| compound | symmetry | system | functional | remark | result |
|---|---|---|---|---|---|
| rhombohedral PZT 50/50 (Pb2ZrTiO6) | R3m | - | MACE-MPA-0+D3(BJ) (machine-learned potential) | - | mean atomic volume 14 Å3/atom |
| monoclinic Al2GaPAs2 | Cm | - | PBE+D3 | - | ΔEf -0.5 eV per atom |
| rhombohedral Ta6Ti | R-3 | - | EAM (force field) | - | mean atomic volume 18 Å3/atom |
| tetragonal SnGe | I-4m2 | uniaxial ε_[110] = +2%, ε⊥ = 0 | r2SCAN | - | calculated bandgap energy 0.0 eV |
| monoclinic Ge4SSe3 | Pm | - | rev-vdW-DF2 | - | harmonic mean of the directional hole effective masses 0.491 mₑ |
| Mg3Zn2CdTe6 | P31m | - | HSEsol | - | calculated bandgap energy 2.2 eV |
| Cd4SSeTe2 | Pm | - | B3PW91 | - | calculated Eg^dir 1.233 eV |
| LuAsO4 | I41/amd | - | PBEsol | - | CBM effective mass 0.41 mₑ |
| orthorhombic Zn2CdNiO4 | Amm2 | - | WC | - | magnetic moment per atom 0.3 μ_B/atom |
| orthorhombic Hf3N2O3 | Cmcm | uniaxial ε_[100] = -2.25%, ε⊥ = 0 | PBE | - | CBM effective mass 0.84 mₑ |
| BiCoO3 | R3c | +2% biaxial strain in the (0001) plane, other dimensions held | LDA | - | E_strain 12.30 meV/atom; average in-plane stress (tensile positive) 8.588 GPa |
| trigonal gadolinia (Gd2O3) | P-3m1 | using the La2O3 cell parameters | PBEsol | - | c11 133.9 GPa; c12 56.36 GPa; c13 37.75 GPa; c33 108.2 GPa; c44 36.12 GPa; maximum site-projected spin moment 6.811 Bohr magnetons |
| EuNi2As2 | I4/mmm | - | PBE | - | ΔEf -0.7 eV per atom |
| GeSSe | P3m1 | +2% uniaxial strain along [11-20], other dimensions held | PBE+D3(BJ) | - | DOS within ~0.2 eV of EF 0.210 states/eV per atom; E_strain 2.943 meV/atom; stress along the uniaxial loading direction (positive for tension) 2.261 GPa |
| monoclinic GaCuBr4 | C2/m | - | PBE+D3(BJ) | doubtful | CBM effective mass 0.45 mₑ |
| SrZn2Ge2 | I4/mmm | - | MACE-MPA-0 (machine-learned potential) | - | mean atomic volume 21 Å3/atom |
| Nb2W2As3P5 | Cm | +1% uniaxial strain along [010] | r2SCAN | - | lattice parameter a 8.863 Å; b-axis lattice constant 3.312 Å; c lattice constant 13.42 Å; density ρ 7.915 g cm⁻³; ⟨dNN⟩ 2.482 Å; shortest W–neighbor distance in the first coordination shell 2.495 Å |
| trigonal In3As2Sb | P3m1 | - | PBEsol | - | ΔEf -0.1 eV per atom |
| CdZnSe2 | R3m | +2% biaxial strain in the (0001) plane | RPBE | - | mean atomic volume 29 Å3/atom |
| orthorhombic Si5C3Ge2 | Imm2 | uniaxially strained by +3% along [001] | PBE | - | DOS within ~0.2 eV of EF 0.153 states/eV per atom; E_strain 5.001 meV/atom; stress along the uniaxial loading direction (positive for tension) 4.001 GPa |
| Ta2W2MoN5 | C2 | at 2 GPa | PET-OMat-S (machine-learned potential) | - | mean atomic volume 11 Å3/atom |
| tetragonal Co4Ni4CN | P4/mmm | - | MACE-MPA-0 (machine-learned potential) | - | modulus of rigidity (Hill average) 81.07 GPa; Young's modulus (Voigt–Reuss–Hill average) 215.4 GPa; c11 371.2 GPa; c12 127.7 GPa; c13 131.9 GPa; c33 361.6 GPa |
| cubic rubidium cadmium fluoride (RbCdF3) | Pm-3m | under biaxial strain of -2.25% in the (110) plane | r2SCAN | - | CBM effective mass 0.44 mₑ |
| Ca3PF3 | Pm-3m | - | PET-MAD-S 1.6 (machine-learned potential) | - | mean atomic volume 21 Å3/atom |